monoclinic MnZn₁₁Ga (Cm)
functional: MACE-MPA-0 (machine-learned potential)
remark: doubtful: the cell and its end members may not have kept one structure
mixing enthalpy with respect to Im3̄ MnGa₁₂ and Im3̄ MnZn₁₂: -4.817 meV/atom